{"formula": "MgPd₂Ga", "sg": "P4/mmm", "xc": "r2SCAN meta-GGA", "ΔHf [eV per atom]": -0.7}
{"formula": "stibnite Sb₂S₃", "xc": "r²SCAN+D4", "remark": "doubtful: it includes the strain energy of another functional's geometry", "ΔHf [eV per atom]": -0.4, "observed": "formation enthalpy = -35.7 kcal/mol (291 K)"}
{"formula": "CdGa2SiAs4", "sg": "I-42m", "xc": "DFT (PBEsol)", "Debye temperature derived from elastic moduli [K]": 313.1}
{"formula": "TaNbC₂", "sg": "P6̄m2", "xc": "RPA@r²SCAN", "ΔHf [eV per atom]": -0.5}
{"formula": "TaV₂Mn", "sg": "Immm", "xc": "MACE-MPA-0 (machine-learned potential)", "remark": "without LO-TO splitting", "highest optical phonon frequency at Γ [1/cm]": 269}
{"formula": "RbAg₂AuS₂", "sg": "C2/m", "case": "-0.8% biaxial strain in the (010) plane", "xc": "HSE06 hybrid DFT", "theoretical lowest direct bandgap [eV]": 2.958}
{"formula": "K₂SeCl₄", "sg": "I4/mmm", "xc": "vdW-DF2", "theoretical lowest direct bandgap [eV]": 1.831}
{"formula": "CoNiCu4", "sg": "P4/mmm", "xc": "TM", "net magnetic moment μ [μB per atom]": 0.3}
{"formula": "CdAs₂", "sg": "I4₁22", "case": "-0.8% uniaxial strain along [110]", "xc": "r2SCAN meta-GGA", "volume per atom [Å^3/atom]": 25}
{"formula": "TiTa₂W₅", "sg": "I4/mmm", "xc": "PET-OMat-S (machine-learned potential)", "Hill-averaged shear modulus GH [GPa]": 66.69, "Young's modulus (Voigt–Reuss–Hill average) [GPa]": 182.9, "stiffness matrix element C11 [GPa]": 340.8, "stiffness matrix element C12 [GPa]": 185.8, "stiffness matrix element C13 [GPa]": 184.9, "stiffness matrix element C33 [GPa]": 339.0}
{"formula": "Mg₂YSi₂", "sg": "P4/mmm", "xc": "SCAN", "volume per atom [Å^3/atom]": 20}
{"formula": "Cu₂NiAl₃", "sg": "P4/mmm", "xc": "HSE12s", "theoretical Eg [eV]": 0.0}